1. ordered GaP0.25Sb0.75 (Pmm2), fixed In4PSb3 cell: PBEsol (remark: doubtful) density of states within about 0.2 eV of the Fermi level 0.046 states/eV per atom
2. Mn2Bi3O7 (Cmc21): r2SCAN largest spin moment on one atom 4.200 μB